Simulation summary

compound	space group	case	functional	remark	result
Ge(SeO3)2	P21/c	O vacancy, site 4e at 0.28 0.16 0.98	DD-RSH-CAM	further charges may be stable	(+/2+) thermodynamic transition level above the valence band edge 2.63 eV; (+/2+) thermodynamic transition level below the conduction band edge 5.18 eV; (0/+) thermodynamic transition level above the valence band edge 3.89 eV; (0/+) thermodynamic transition level below the conduction band edge 3.91 eV; (2-/0) thermodynamic transition level above the valence band edge 6.09 eV; (2-/0) thermodynamic transition level below the conduction band edge 1.72 eV
rutile titanium dioxide	-	vacancy-mediated F diffusion on the O sublattice, 3+ charge state	HSE06 hybrid DFT	The guest and the vacancy have formal charges of one sign, so they may repel, and be kept together only by the definition; this method missed its lab check	migration energy for three-dimensional diffusion 1.35 eV
C$_{15}$H$_{13}$ClN$_2$O$_2$S	P-1	F replacing O, site multiplicity 2, Wyckoff letter i, coordinates 0.43, 0.43, 0.11	HSE06 hybrid DFT	-	(0/+) thermodynamic transition level above the valence band edge 0.99 eV; (0/+) thermodynamic transition level below the conduction band edge 2.07 eV
Sr$_2$CoF$_6$(100) surface	P2$_1$/c	terminated by F over Sr, F and F, from the bulk band edges	HSE06 hybrid DFT	-	electron affinity (EA) 0.9 eV